{"formula": "Pt9TiZr2", "sg": "P4/mmm", "xc": "r²SCAN", "colour CIELAB (L*)": 82, "colour CIELAB (a*)": -1, "colour CIELAB (b*)": 0.00, "colour CIELAB (C*)": 1}
{"formula": "Sc2SnN", "sg": "R-3m", "xc": "r²SCAN", "resistivity times mean free path along worst axis [×10⁻¹⁶ Ω m²]": 70.0}